Formula & Symmetry & Functional & Result & observed \\
\hline
LiCrF₅ & P2₁/c, No. 14 & r²SCAN+U & mean atomic volume 10.8 Å³/atom & - \\
Pt4Sn3Bi2 & P63/mmc & r2SCAN & net magnetic moment μ 0.00 μ_B/atom & - \\
Mg₂CdSb₂ & P3̄m1, No. 164 & r²SCAN+rVV10 & ΔEf -0.28 eV atom⁻¹ & - \\
CoAlO₃ & R3c, No. 161 & r²SCAN+U & shear modulus μ 167 GPa; elastic modulus 414 GPa & - \\
PbHfS₃ & Pnma, No. 62 & LDA & D_calc 7.25 g/cm³ & density = 6.84 g/cm³ (orthorhombic, X-ray density) \\
Th₂SiTe₂ & P3̄m1, No. 164 & r²SCAN+rVV10 & net magnetic moment μ 0.00 μ_B/atom & - \\
MnMoSCl3 & C2/c & r²SCAN+U & net magnetic moment μ 0.00 μ_B/atom & - \\
Li₂BaSb₂ & I4/mmm, No. 139 & r²SCAN+rVV10 & ΔEf -0.95 eV atom⁻¹ & - \\